Computed values

crystal	symmetry	functional	remark	result
Ca2NaIO6	P2_1/c	DFT (r2SCAN)	-	net moment 0.00 μB/atom
cubic ZnSe(110) on top of hexagonal MoSe2(0001)	-	r2SCAN+rVV10	-	work of separation 0.242 J/m²; shortest distance across 3.54 Å; interface dipole 0.0153 eV
Co3La2Si5	Ibam	DFT (r2SCAN)	the crystal is unstable	energy given off on taking up solid Cu 1.23 eV per Cu atom
Fm-3m NaBr(100) on P3121 BaZnO2(01-12)	-	r2SCAN+rVV10	-	work of separation 0.645 J/m²; shortest distance across 2.17 Å; interface dipole -0.164 eV
monolayer SnSe on NiAl(110)	-	r2SCAN+rVV10 with HSE06 band edges	this method failed a lab check: a barrier's change between two contacts, against spectra	electron barrier 0.804 eV; hole barrier 0.741 eV
TiO2(112) [I4_1/amd] on top of tetragonal Ga2AsP(001) [zincblende (100)]	-	r2SCAN+rVV10	-	work of separation 0.872 J/m²; shortest distance across 1.86 Å; interface dipole 0.616 eV
LiBaN	P63/mmc	DFT (r2SCAN)	-	bulk modulus 61 GPa
rhombohedral ZnTiO3(10-14) on top of monoclinic ZnWO4(110)	-	r2SCAN+rVV10	-	work of separation 1.40 J/m²; shortest distance across 2.10 Å; interface dipole -0.348 eV
In5Zr3Te2	I4/mmm	DFT (r2SCAN)	-	density 7.74 g/cm³; energy above competing phases 42 meV/atom; cohesive energy 3.90 eV/atom; states at Fermi level 0.52 per eV per atom
Ba3Au in contact with ZrO2	-	r2SCAN with HSE06 band edges	a learned potential made the glass; doubtful	hole barrier 4.33 eV
cubic BaSe(100)/monoclinic Ag2SiS3(001) interface	-	r2SCAN+rVV10 with HSE06 band edges	-	valence offset (film less substrate) -0.433 eV; conduction offset (film less substrate) -0.273 eV
InZnNS	Pca2_1	hybrid DFT (HSE06)	-	calculated least direct gap 1.73 eV; calculated band gap with spin-orbit coupling 1.72 eV
Fm-3m Rh(100) on Fm-3m NaCl(100)	-	r2SCAN+rVV10 with HSE06 band edges	this method failed a lab check: a barrier's change between two metals on one substrate	electron barrier 2.38 eV; hole barrier 4.31 eV
cubic SnTe(100)/cubic InSb(100) interface, coincidence cell 2	-	r2SCAN+rVV10 with HSE06 band edges	-	valence offset (film less substrate) 0.220 eV; conduction offset (film less substrate) 0.386 eV
1L-SiH/1L-BiOI	-	HSE06 with r2SCAN's spin-orbit shift	-	calculated lower sheet's gap 2.01 eV; calculated upper sheet's gap 2.91 eV
orthorhombic Pd3Te2(010) on top of cubic SrTiO3(100)	-	r2SCAN+rVV10	this method failed a lab check: work of separation	work of separation 1.08 J/m²
V3MgO4	I4/mmm	DFT (r2SCAN)	-	net moment 0.00 μB/atom
hexagonal ZnO(0001)B on top of hexagonal MoS2(0001), coincidence cell 2	-	r2SCAN+rVV10	-	work of separation 0.667 J/m²; shortest distance across 2.26 Å; interface dipole 0.299 eV
R-3m Sb2Te3(0001) on P-4m2 Si3Ge(112) [diamond structure (110)]	-	r2SCAN+rVV10	-	work of separation 0.738 J/m²; shortest distance across 2.59 Å; interface dipole -0.141 eV
hexagonal Na3As(0001) on top of trigonal MgBe2N2(0001)	-	r2SCAN+rVV10	-	work of separation 0.376 J/m²; shortest distance across 2.63 Å; interface dipole -0.377 eV
cubic NiSi2(111) on top of hexagonal BN(0001)	-	r2SCAN+rVV10	this method failed a lab check: work of separation	work of separation 0.352 J/m²
hexagonal FeSn(0001) on top of TiO2(101) [P4_2/mnm], coincidence cell 2	-	r2SCAN+rVV10	-	shortest distance across 2.06 Å; interface dipole 0.134 eV
hexagonal AlN(10-10) on top of tetragonal CuAlS2(101)	-	r2SCAN+rVV10	-	shortest distance across 1.88 Å
HfN(100)–ML antimonene interface	-	r2SCAN+rVV10	-	unrelaxed work of separation 1.74 J/m²; spacing 2.96 Å; work function of the contact 2.30 eV; change of vacuum level on adding the sheet 1.61 eV
Si0.7Y0.3O1.85 in contact with GaN	-	dielectric-dependent PBE0	a learned potential made the glass	calculated insulator gap 7.81 eV
β-Al0.25In0.5Ga1.25O3/β-AlxIn1−xGaO3 (x = 0.75) heterojunction grown on β-Al0.75In0.5Ga0.75O3(−201)	-	a dielectric-dependent hybrid + SOC	this method failed a lab check: barrier for holes	hole barrier from the first layer into the second 0.253 eV
cubic NaCl(110) on top of cubic GaN(110)	-	r2SCAN+rVV10	-	work of separation 0.731 J/m²; shortest distance across 2.32 Å; interface dipole -1.55 eV
R-3m Cs2O(0001) on Fm-3m LiH(100)	-	r2SCAN+rVV10	-	work of separation 0.198 J/m²; shortest distance across 3.53 Å; interface dipole -0.0597 eV
1L-PtSeS/1L-PtTeS	-	r2SCAN+rVV10 with HSE06 band edges	this method failed a lab check: barrier for holes	hole barrier from the lower sheet into the upper 0.286 eV
In2Se3-tet on SiH	-	r2SCAN+rVV10 with HSE06 band edges	-	electron barrier from the lower sheet into the upper -1.36 eV
Zr3SiB5	P-62m	DFT (r2SCAN)	-	energy of formation -0.86 eV/atom
cubic TlCl(100)/hexagonal BeO(10-10) interface	-	r2SCAN+rVV10 with HSE06 band edges	-	valence offset (film less substrate) 3.29 eV; conduction offset (film less substrate) -4.04 eV